DFT results

low-cristobalite SiO2(101) (single-silanol coverage: 4.9 nm⁻²), gain peak (mostly the O-H stretch of weakly hydrogen-bonded OH bonded to Si; the lower in wavenumber of 2 such) in the infrared difference spectrum (after less before, reacting groups only, field normal to the surface, 20 cm-1 line width) of the step O-SiMe3* + BCl3 → O-BCl2* + SiMe3Cl (earlier: SiMe3(NMe2) binds at O-H and loses NMe2 as HNMe2), supercell cross-section 1.6 nm²
functional: r²SCAN+rVV10
remark: not checked against measurements; the product may have lower forms
integrated absorption intensity A gained per cell, as for one IR line of equal height: 73 km/mol

bare (0001)-oriented Ru, gain peak (mostly the N-H stretch of NH bonded to N and two Ru) in the infrared difference spectrum (after less before, reacting groups only, field normal to the surface, 20 cm-1 line width) of the step N2H4 → NHNH2* + H* (N2H4 dissociates at a bond to H), supercell cross-section 1.0 nm²
functional: r²SCAN+rVV10
remark: not checked against measurements; the product may have lower forms
integrated absorption intensity A gained per cell, as for one IR line of equal height: 1.8 km/mol

bare Cu(100), gain peak (mostly the rock of CH3 bonded to N) in the infrared difference spectrum (after less before, reacting groups only, field normal to the surface, 20 cm-1 line width) of the step SiMe3(NMe2) → SiMe3* + NMe2*, 1.0 nm² cell
functional: r²SCAN+rVV10
remark: not checked against measurements; the product may have lower forms
integrated absorption intensity A gained per cell, as for one IR line of equal height: 1.9 km/mol

H/Si(001)-(2×1) (fully covered apart from the reacting sites), gain peak (mostly the umbrella of CH3 bonded to Si) in the infrared difference spectrum (after less before, reacting groups only, field normal to the surface, 20 cm-1 line width) of the step SiH3CH3(g) → SiH3* + CH3* (at the two atoms of one dimer (bare Si and bare Ge)), supercell cross-section 2.4 nm²
functional: r²SCAN+rVV10
remark: not checked against measurements; the product may have lower forms
integrated absorption intensity A gained per cell, as for one IR line of equal height: 6.8 km/mol

bare Al(111), gain peak (mostly the umbrella of CH3 bonded to N) in the infrared difference spectrum (after less before, reacting groups only, field normal to the surface, 20 cm-1 line width) of the step Hf(NMe2)4 → Hf(NMe2)3* + NMe2*, 1.1 nm² cell
functional: r²SCAN+rVV10
remark: not checked against measurements; the product may have lower forms
integrated absorption intensity A gained per cell, as for one IR line of equal height: 3.5 km/mol

hydroxylated m-HfO2(-111) surface (OH coverage: 2.3 nm⁻² terminal, 2.3 nm⁻² bridging), gain peak (mostly the scissor of CH2 bonded to two C) in the infrared difference spectrum (after less before, reacting groups only, field normal to the surface, 20 cm-1 line width) of the step O-H* + Ru(EtCp)(dmpd) → O-Ru(EtCp)* + Hdmpd (dmpd = 2,4-dimethylpentadienyl), supercell cross-section 1.3 nm²
functional: r²SCAN+rVV10
remark: not checked against measurements; the product may have lower forms
integrated absorption intensity A gained per cell, as for one IR line of equal height: 1.1 km/mol

clean Si0.5Ge0.5(001)-2×1, gain peak (mostly the Si-H stretch of SiH2 bonded to C and Si) in the infrared difference spectrum (after less before, reacting groups only, field normal to the surface, 20 cm-1 line width) of the step SiH3CH3(g) → SiH2CH3* + H* (at the two atoms of one dimer (bare Si and bare Si)), 2.5 nm² cell
functional: r²SCAN+rVV10
remark: not checked against measurements; the product may have lower forms
integrated absorption intensity A gained per cell, as for one IR line of equal height: 18 km/mol

pristine β-Si3N4(0001), gain peak (mostly the antisymmetric deformation of CH3 bonded to N; the lower in wavenumber of 2 such) in the infrared difference spectrum (after less before, reacting groups only, field normal to the surface, 20 cm-1 line width) of the step SiMe3(NMe2) → SiMe3* + NMe2*, supercell cross-section 1.5 nm²
functional: r²SCAN+rVV10
remark: not checked against measurements; the product may have lower forms
integrated absorption intensity A gained per cell, as for one IR line of equal height: 5.0 km/mol

hydroxylated alpha-Al2O3 (0001) carrying 15.3 × 10¹⁴ bridging OH/cm², gain peak (mostly the C-O stretch of CO bonded to Ru) in the infrared difference spectrum (after less before, reacting groups only, field normal to the surface, 20 cm-1 line width) of the step Ru(dmbd)(CO)3 → Ru(dmbd)(CO)2* + CO (dmbd = 2,3-dimethylbutadiene), supercell cross-section 1.4 nm²
functional: r²SCAN+rVV10
remark: not checked against measurements; the product may have lower forms
integrated absorption intensity A gained per cell, as for one IR line of equal height: 3.0 km/mol

Mo(110)-(2×1)-O surface, 0.5 ML O in threefold hollows, gain peak (mostly the C-H stretch of CH3 bonded to N; the lower in wavenumber of 2 such) in the infrared difference spectrum (after less before, reacting groups only, field normal to the surface, 20 cm-1 line width) of the step SiMe3(NMe2) → SiMe3* + NMe2*, supercell cross-section 1.1 nm²
functional: r²SCAN+rVV10
remark: not checked against measurements; the product may have lower forms
integrated absorption intensity A gained per cell, as for one IR line of equal height: 4.5 km/mol

AlN(10-10) slab with a single H adsorbed on every top-layer N and a single NH2 on every top-layer Al, gain peak (mostly the antisymmetric C-H stretch of CH3 bonded to N; the 3rd highest in wavenumber of 3 such) in the infrared difference spectrum (after less before, reacting groups only, field normal to the surface, 20 cm-1 line width) of the step N-H* + Hf(NMe2)4 → N-Hf(NMe2)3* + HNMe2, supercell cross-section 0.9 nm²
functional: r²SCAN+rVV10
remark: not checked against measurements; noisy force constants; the product may have lower forms
integrated absorption intensity A gained per cell, as for one IR line of equal height: 110 km/mol

uncovered MgO(100), gain peak (mostly the C-H stretch of CH3 bonded to N; the highest in wavenumber of 3 such) in the infrared difference spectrum (after less before, reacting groups only, field normal to the surface, 20 cm-1 line width) of the step SiMe3(NMe2) → SiMe3* + NMe2*, supercell cross-section 1.4 nm²
functional: r²SCAN+rVV10
remark: not checked against measurements; the product may have lower forms
integrated absorption intensity A gained per cell, as for one IR line of equal height: 5.4 km/mol